Calculated properties

- gas-phase reaction SnCl₄ + CH₃SH → Sn(CH₃S)Cl₃ + HCl: transition-state theory with Eckart tunneling on ωB97M-V//ωB97X-D3(BJ) (remark: this method missed its lab check on rates) common logarithm of the limiting high-pressure reaction probability per collision at 100 °C -12.5, common logarithm of the limiting high-pressure reaction probability per collision at 200 °C -10.9, common logarithm of the limiting high-pressure reaction probability per collision at 300 °C -9.8, common logarithm of the limiting high-pressure reaction probability per collision at 400 °C -9.0